DFT results

DFT (PBE) gives SiSn in Cm (-2% biaxial strain in the (010) plane) an average DOS within approximately ±0.2 eV of the Fermi level of 0.074 states/eV per atom, a strain energy per atom of 8.319 meV per atom and a mean biaxial stress (tension positive) of -2.371 GPa.

DFT (PBEsol) predicts that Pb2SbTaO6 in Amm2, no. 38 has an atomic volume of 15.3 Å^3/atom.